Computed values

Formula & System & Method & Remark & Maximum restoring force on the H atom [eV/Å] & H rise at F_max [Å] & off-normal flight angle at the point of H escape [degrees] & E_∥ of H as it clears the surface [eV] & Total kinetic energy of the slab atoms at the moment the H comes clear [eV] & Greatest atomic displacement in the substrate at the instant the recoiling H escapes [Å] \\
\hline
amorphous SiO2 with 1.4 free OH per nm² & recoil ejection of H from the surface, kick along the outward normal to the H atom, which has 1 H-O bond to the surface and is outermost, 1.45 nm² cell at 0 K, one trajectory after a recoil of 7.391 eV & r2SCAN molecular dynamics & a learned potential made the glass & 5.24 & 1.06 & 66 & 1.50 & 0.14 & 0.20 \\
clean Si(100)-p(2×2) (buckled dimers) + 1.7 HF/nm² & recoil ejection of H from the surface, 3.681 eV H recoil perpendicular to and away from the surface, site 0.07 Å below the outermost atom, 1 H–Si surface bond, cell area 1.18 nm², 0 K, one run & r2SCAN molecular dynamics & - & 2.94 & 0.53 & 27 & 0.05 & 0.03 & 0.07 \\